compound	symmetry	system	method	remark	result
Cu2ScInO2Te2	No. 99	at 5 GPa	HSE06 hybrid DFT	-	lowest optical phonon at the zone centre (negative if imaginary) 47.42 cm⁻¹
GaPd2Zr	No. 225	-	DFT-LDA	without LO-TO splitting	highest zone-center phonon 187 cm⁻¹
ordered GaP0.8Sb0.2	No. 119	-	PET-OMAD-S (machine-learned potential)	without LO-TO splitting	highest zone-center phonon 357 cm⁻¹
Al4N3P	No. 6	+1.5% biaxial strain in the (001) plane	GGA-PBEsol	-	lowest optical phonon at the zone centre (negative if imaginary) 157.2 cm⁻¹
Al3CdRu2	No. 65	-	GGA-PBEsol	-	lowest optical phonon at the zone centre (negative if imaginary) 91.05 cm⁻¹
Cs2SF4Cl2	No. 87	-	TPSS	doubtful	hole mass (harmonic mean over directions) 3.890 m_e
Au6In	P4/mmm	on the lattice of Au6Ag	r2SCAN meta-GGA	-	resistivity from phonons at 300 K (in the basal plane) 12.08 μΩ cm; resistivity from phonons at 300 K (along c) 11.33 μΩ cm; electron-phonon coupling constant λ 0.424; electrons' mean free path at 300 K 11.46 nm
Sn3AgSr2	No. 8	-	GGA-PBEsol	-	density of states within about 0.2 eV of the Fermi level 0.512 states/eV per atom; Drude plasma energy (mean over directions) 3.115 eV; resistivity times mean free path, ρλ (mean over directions) 23.89 10⁻¹⁶ Ω m²
AlPS4 (aluminum thiophosphate)	No. 82	-	r²SCAN+D4	-	formation energy -0.8 eV per atom
Si2Se	No. 63	at 2 GPa	v2-sregTM	-	density of states within about 0.2 eV of the Fermi level 0.032 states/eV per atom
Au3Zn	P4/mmm	-	BEEF-vdW	without LO-TO splitting	highest zone-center phonon 145 cm⁻¹
VCu3S2Te2	No. 35	-	HSE06 hybrid DFT	-	calculated smallest direct gap 1.603 eV